Computed values

compound, space group, functional, result, experimental value
LiCaSb, "P6₃mc, no. 186", PBEsol, ρ_calc 3.94 g/cm³, -
ScAlH₆, "R-3, no. 148", r2SCAN, ρ_calc 1.68 g/cm³; formation energy with respect to competing phases 168 meV/atom; crystal binding energy relative to isolated atoms 2.87 eV/atom, -
RbNbSe₂S, "Cmc2₁, no. 36", r2SCAN+rVV10, ρ_calc 4.45 g/cm³; crystal binding energy relative to isolated atoms 4.39 eV/atom; N(EF) 0.12 per eV per atom, -
HfIrH₃, "Cmcm, no. 63", r2SCAN, ρ_calc 14.19 g/cm³; formation energy with respect to competing phases -3 meV/atom; crystal binding energy relative to isolated atoms 4.54 eV/atom; N(EF) 0.38 per eV per atom, -
silver tetraiodomercurate(II), "Pmn2₁, no. 31", r2SCAN, ρ_calc 5.70 g/cm³; crystal binding energy relative to isolated atoms 1.91 eV/atom, Ag2HgI4 (I-4): density 6.02 g/cm³
CuAuAl2Te4, I-42m, r2SCAN, ρ_calc 5.98 g/cm³; formation energy with respect to competing phases 35 meV/atom; crystal binding energy relative to isolated atoms 3.32 eV/atom, -
GaPSeS3, P21/c, r2SCAN+rVV10, ρ_calc 3.18 g/cm³; formation energy with respect to competing phases 14 meV/atom; crystal binding energy relative to isolated atoms 3.55 eV/atom, -
β-nickel dihydroxide, -, r2SCAN, ρ_calc 4.01 g/cm³; formation energy with respect to competing phases 5 meV/atom; crystal binding energy relative to isolated atoms 4.10 eV/atom, density 3.948 g/cm³ (β)
Y₂ScMg₂Ga, "P4/mmm, no. 123", r2SCAN, ρ_calc 3.86 g/cm³; formation energy with respect to competing phases 59 meV/atom; crystal binding energy relative to isolated atoms 3.37 eV/atom; N(EF) 0.69 per eV per atom, -
caesium lead fluoride, "Cm, no. 8", PBEsol, ρ_calc 5.96 g/cm³, CsPbF3 (Pm-3m): density 6 g/cm³
BaHSBr, R3m, r2SCAN+rVV10, ρ_calc 3.47 g/cm³; formation energy with respect to competing phases 60 meV/atom; crystal binding energy relative to isolated atoms 3.87 eV/atom, -
CaGa₂As₂, "R-3m, no. 166", r2SCAN+rVV10, ρ_calc 4.83 g/cm³; formation energy with respect to competing phases -22 meV/atom; crystal binding energy relative to isolated atoms 3.65 eV/atom, "CaGa2As2 (trigonal): density 4.793 g/cm³ (200 K, calculated from X-ray cell)"
CsBaRhH6, F-43m, r2SCAN, ρ_calc 4.29 g/cm³; formation energy with respect to competing phases 7 meV/atom; crystal binding energy relative to isolated atoms 2.98 eV/atom, -
CuGaTe2, P-4m2, r2SCAN+rVV10, ρ_calc 5.99 g/cm³; crystal binding energy relative to isolated atoms 3.35 eV/atom, "CuGaTe2 (I-42d): cohesive energy 3.239 eV per atom (heat of atomization); CuGaTe2 (chalcopyrite, I-42d): density 5.99 g/cm³"
FeCoP, "Pnma, no. 62", r2SCAN, ρ_calc 7.50 g/cm³; formation energy with respect to competing phases -30 meV/atom; crystal binding energy relative to isolated atoms 4.69 eV/atom; N(EF) 0.25 per eV per atom, -
CaAlB4, Cmmm, r2SCAN, ρ_calc 3.00 g/cm³; formation energy with respect to competing phases 83 meV/atom; crystal binding energy relative to isolated atoms 5.42 eV/atom; N(EF) 0.10 per eV per atom, -
LuFeB2, Pnma, PBE, ρ_calc 9.54 g/cm³; formation energy with respect to competing phases 0 meV/atom; crystal binding energy relative to isolated atoms 5.95 eV/atom; N(EF) 0.28 per eV per atom, -
IrPt₂B₃, "P-3m1, no. 164", r2SCAN, ρ_calc 15.06 g/cm³; crystal binding energy relative to isolated atoms 6.34 eV/atom; N(EF) 0.356 per eV per atom, -
RbCu₄PoS₂, "P4mm, no. 99", r2SCAN, ρ_calc 6.22 g/cm³; formation energy with respect to competing phases 69 meV/atom; crystal binding energy relative to isolated atoms 3.44 eV/atom; N(EF) 0.19 per eV per atom, -
Tl2SeBr4Cl2, I4/mmm, r2SCAN+rVV10, ρ_calc 5.62 g/cm³; formation energy with respect to competing phases 2 meV/atom; crystal binding energy relative to isolated atoms 2.44 eV/atom, -
K₂PdH₅, "P4/mmm, no. 123", r2SCAN, ρ_calc 2.51 g/cm³; formation energy with respect to competing phases 28 meV/atom; crystal binding energy relative to isolated atoms 2.48 eV/atom; N(EF) 0.08 per eV per atom, -
GdBiS₃, "R3c, no. 161", r2SCAN+rVV10, ρ_calc 5.78 g/cm³; formation energy with respect to competing phases 60 meV/atom; crystal binding energy relative to isolated atoms 4.58 eV/atom, -
antimony sulphoiodide, "C2/m, no. 12", optB86b-vdW, ρ_calc 4.82 g/cm³, "SbSI (Pnma): density 5.33 g/cm³ (308 K, X-ray)"
Sc₂ReC₃, "P6₃/mmc, no. 194", r2SCAN, ρ_calc 7.63 g/cm³; formation energy with respect to competing phases 224 meV/atom; crystal binding energy relative to isolated atoms 6.76 eV/atom; N(EF) 0.33 per eV per atom, -